1. Ru2Ir (Cmcm, orthorhombic): r2SCAN+rVV10 (remark: 50% if the elements aren't told apart) area fraction of the dominant facet family in the Wulff shape 35 %
2. Ti4MoCo (P3m1, trigonal): r2SCAN (remark: 34% if the elements aren't told apart) area fraction of the dominant facet family in the Wulff shape 19 %